[PET-OMat-S (machine-learned potential)] Ce1 Fe1 Ge3 (I4mm), pressure: 2.5 GPa: lowest optical phonon at the zone centre (negative if imaginary) = 103.7 cm⁻¹
[PET-OMAD-S (machine-learned potential)] As2 Ge1 Sn1 (I-42d), in the unit cell of ZnGeAs2: lowest optical phonon at the zone centre (negative if imaginary) = -116.4 cm⁻¹